DFT results

MACE-MPA-0 (machine-learned potential) gives a neutral missing Zn atom ($\mathrm{v_{Zn}}$) in LiZn$_{2}$AlO$_{4}$ (I$\bar{4}$2m) (40-atom supercell, elemental reference states) a defect formation energy of 4.66 eV. PBEsol predicts that a neutral Ni-on-Cu antisite defect ($\mathrm{Ni_{Cu}}$) (next to 6 Cu and 6 Ni) in Ni$_{2}$Cu$_{7}$ (P$\bar{3}$1m) (Ni-rich limit, 27-atom supercell) has a defect formation energy of -0.02 eV. PBEsol gives a neutral missing Hf atom ($\mathrm{v_{Hf}}$) in Hf$_{3}$S$_{5}$Te (P31m) (54-atom supercell, elemental reference states) (remark: doubtful: it includes the strain energy of another functional's geometry) a defect formation energy of 6.88 eV. rev-vdW-DF2 predicts that a neutral Cu vacancy in Ti2MnPt2CuAl2 (P-4m2) (32-atom cell, from the pure elements) (remark: doubtful: it includes the strain energy of another functional's geometry) has a defect formation energy of 0.01 eV. r2SCAN predicts that a neutral Te-on-Au antisite defect in rhombohedral AuSn$_{3}$Te$_{4}$ (R3m) (32-site supercell, all Δμ = 0 relative to the elemental phases) has a defect formation energy of 0.56 eV. SevenNet-l3i5 (machine-learned potential) gives a neutral missing As atom ($\mathrm{v_{As}}$) in In$_{2}$AlPAs$_{2}$ (P$\bar{3}$m1) (24-atom supercell, elemental reference states) a defect formation energy of 0.51 eV. PET-OMat-S (machine-learned potential) predicts that a neutral missing Ga atom ($\mathrm{v_{Ga}}$) in Cu$_{2}$MnGaSe$_{4}$ (I$\bar{4}$2m) (32-atom supercell, elemental reference states) has a defect formation energy of 2.27 eV. PBEsol predicts that a neutral Sb-on-Zr antisite defect ($\mathrm{Sb_{Zr}}$) (17-fold site) in Zr$_{5}$Sb$_{3}$P (P6$_{3}$/mcm) (36-atom supercell, elemental reference states) has a defect formation energy of 3.63 eV.